Computed values

| Crystal | Case | Functional | Remark | per-cell infrared absorption intensity for light polarized normal to the surface [km/mol] |
|---|---|---|---|---|
| hydroxylated (101) face of α-cristobalite SiO2 with 4.9 OH nm⁻² present as single silanols | band of the antisymmetric deformation of CH3 bonded to O (4 modes per cell) at the reacting site after the step O-H* + SiPh(OMe)3 → O-SiPh(OMe)2* + MeOH, simulation cell of 1.6 nm² | DFT (PBEsol) | not checked against measurements; the product may have lower forms | 2.3 |